First-principles data

When the trigonal WMoCrC3(11-20) surface in P3m1 (4.3 Å film) is calculated with PBEsol, the electronic DOS in a window of about ±0.2 eV centered on the Fermi energy is 0.778 states/eV per atom.
We ran HSE06+D3(BJ) on a two-dimensional crystal of monoclinic NbSn3S8 in P2/m (1 layer) (remark: doubtful: the cells may differ in a second way, such as a distortion that only some of them made, so their differences needn't come from the stated change) and found that its electronic DOS in a window of about ±0.2 eV centered on the Fermi energy is 0.131 states/eV per atom.
When trigonal IrRhPd in P-3m1 is calculated with LDA, the electronic DOS in a window of about ±0.2 eV centered on the Fermi energy is 1.296 states/eV per atom.
We ran r2SCAN+rVV10 on the hexagonal ZrTi5(10-10) surface in P-62m (17.7 Å film) and found that its electronic DOS in a window of about ±0.2 eV centered on the Fermi energy is 1.124 states/eV per atom.
When the monoclinic TaV5C4(1 0 0) surface in C2/m (6.1 Å film) is calculated with r2SCAN+SOC, the electronic DOS in a window of about ±0.2 eV centered on the Fermi energy is 0.993 states/eV per atom.
We ran PBEsol on the monoclinic Hf2S3(0 1 0) surface in C2/m (21.2 Å film) and found that its electronic DOS in a window of about ±0.2 eV centered on the Fermi energy is 0.335 states/eV per atom.
We ran rev-vdW-DF2 on a sheet of TaSn2S2Se4 in C2/m (1 layer) and found that its electronic DOS in a window of about ±0.2 eV centered on the Fermi energy is 0.205 states/eV per atom.
When ScZr2Ni2 in P4/mbm is calculated with PBEsol, the electronic DOS in a window of about ±0.2 eV centered on the Fermi energy is 0.976 states/eV per atom.
We ran r2SCAN on the (11-20) surface of PdAl4Si in R-3m (4.2 Å film) (remark: doubtful) and found that its electronic DOS in a window of about ±0.2 eV centered on the Fermi energy is 0.402 states/eV per atom.
When the monoclinic La6SbBi5(0 1 0) surface in C2/m (13.9 Å film) is calculated with r2SCAN+D4, the electronic DOS in a window of about ±0.2 eV centered on the Fermi energy is 0.186 states/eV per atom.
When trigonal RbLiHgF6 in P312 is calculated with HSE06, the electronic DOS in a window of about ±0.2 eV centered on the Fermi energy is 0.910 states/eV per atom.
When a (100)-oriented slab of SrMgPd (about 8 Å thick, with Si for the outermost Pd) is calculated with HSE06, the electronic DOS in a window of about ±0.2 eV centered on the Fermi energy is 0.430 states/eV per atom.
We ran r2SCAN on the (10-10) surface of Ta2VFe3 in P63/mmc (12.6 Å film) (remark: doubtful) and found that its electronic DOS in a window of about ±0.2 eV centered on the Fermi energy is 0.889 states/eV per atom, its DOS spin polarization near EF is 0.37 % and its maximum spin magnetic moment on a single atom is 2.630 μB.
We ran HSE06 on the orthorhombic Mo3GeSi5(0 1 0) surface in Imm2 (4.8 Å film) and found that its electronic DOS in a window of about ±0.2 eV centered on the Fermi energy is 0.656 states/eV per atom.
We ran PBEsol on the orthorhombic TaNb5Ru6(0 1 0) surface in Immm (10.3 Å film) and found that its electronic DOS in a window of about ±0.2 eV centered on the Fermi energy is 0.708 states/eV per atom.
When the hexagonal Y3NiGa3Si2(10-10) surface in P-62m (17.6 Å film) is calculated with r2SCAN, the electronic DOS in a window of about ±0.2 eV centered on the Fermi energy is 0.413 states/eV per atom.
When the (100) surface of NiBi4 in P4/nbm (13.0 Å film) is calculated with HISS+SOC (remark: doubtful), the electronic DOS in a window of about ±0.2 eV centered on the Fermi energy is 0.397 states/eV per atom.
We ran r2SCAN on the hexagonal TaSn2(0001) surface in P6422 (14.8 Å film) and found that its electronic DOS in a window of about ±0.2 eV centered on the Fermi energy is 0.751 states/eV per atom.
We ran PBEsol on the monoclinic W2Ga2Al7(0 1 0) surface in C2/m (4.1 Å film) and found that its electronic DOS in a window of about ±0.2 eV centered on the Fermi energy is 0.834 states/eV per atom.
When the tetragonal USiS(1 0 0) surface in P4/nmm (3.7 Å film) is calculated with PBEsol, the electronic DOS in a window of about ±0.2 eV centered on the Fermi energy is 1.631 states/eV per atom, the DOS spin polarization near EF is 77.01 % and the maximum spin magnetic moment on a single atom is 1.947 μB.
We ran PBEsol on the monoclinic Ti3Cu2Al4(0 0 1) surface in C2/m (20.3 Å film) and found that its electronic DOS in a window of about ±0.2 eV centered on the Fermi energy is 0.611 states/eV per atom.
We ran HSE12 on tetragonal ZrTiSn in P4/nmm and found that its electronic DOS in a window of about ±0.2 eV centered on the Fermi energy is 0.612 states/eV per atom.
When the (100) surface of BaMgPt2Al in I-4m2 (4.3 Å film) is calculated with r2SCAN (remark: doubtful), the electronic DOS in a window of about ±0.2 eV centered on the Fermi energy is 0.547 states/eV per atom.
We ran vdW-DF2 on the (11-20) face of rhombohedral iridium trioxide (IrO3) in R-3c (7.2 Å film) and found that its electronic DOS in a window of about ±0.2 eV centered on the Fermi energy is 0.507 states/eV per atom.
When the hexagonal Sr3IrN3(0001) surface in P63/m (5.2 Å film) is calculated with r2SCAN+D3(BJ), the electronic DOS in a window of about ±0.2 eV centered on the Fermi energy is 1.069 states/eV per atom.
We ran SG4 on the orthorhombic YAsO(1 0 0) surface in Imm2 (9.8 Å film) (remark: doubtful: the cell's symmetry or starting geometry may have kept it from a lower structure) and found that its electronic DOS in a window of about ±0.2 eV centered on the Fermi energy is 0.396 states/eV per atom.
We ran PBEsol on the (101) surface of Co5BSi2 in I4/mcm (9.6 Å film) and found that its electronic DOS in a window of about ±0.2 eV centered on the Fermi energy is 1.000 states/eV per atom, its DOS spin polarization near EF is -47.65 % and its maximum spin magnetic moment on a single atom is 1.014 μB.
We ran PBEsol on the orthorhombic Pd3Ag4(1 0 0) surface in Immm (7.0 Å film) and found that its electronic DOS in a window of about ±0.2 eV centered on the Fermi energy is 0.482 states/eV per atom.
We ran HSE06 on the orthorhombic Pd5Zn2Si(1 0 0) surface in Pbam (5.4 Å film) and found that its electronic DOS in a window of about ±0.2 eV centered on the Fermi energy is 0.297 states/eV per atom.
We ran BEEF-vdW on the monoclinic Zr2MoN3(1 0 0) surface in C2/m (17.1 Å film) and found that its electronic DOS in a window of about ±0.2 eV centered on the Fermi energy is 0.362 states/eV per atom.
We ran AM05 on the orthorhombic Ti2NbIn(0 0 1) surface in Cmcm (7.1 Å film) and found that its electronic DOS in a window of about ±0.2 eV centered on the Fermi energy is 1.495 states/eV per atom.
We ran PBEsol on the tetragonal BaCa4Zn(1 1 0) surface in P4/mmm (8.1 Å film) (remark: doubtful) and found that its electronic DOS in a window of about ±0.2 eV centered on the Fermi energy is 1.268 states/eV per atom.